formula  system  method  remark  gallium partial atomic charge (IAO scheme, ground state) [e]
Al2O3/GaAs(001) stack (Ga-terminated substrate)  Ga atom (bonded to 1 O at 1.91 Å and 2 As at 2.47 to 2.49 Å; 0.0 Å from the defect's centre; 0.5 Å into the GaAs from the interface) at a Ga dangling bond (backed by two As and one O) (charge 0; spin moment 1 μB; 0.5 Å into the GaAs from the interface) in a stack  DFT-HSE06  one small model of the interface  0.29